With DFT (r2SCAN), we obtain for one O atom captured by the C monovacancy in V2AlC (space group P6_3/mmc, hexagonal) (O next to 6 V) a shortest O-V distance of 2.03 Å and a distance of O from the nearest ideal C site (a vacated one) of 0.00 Å.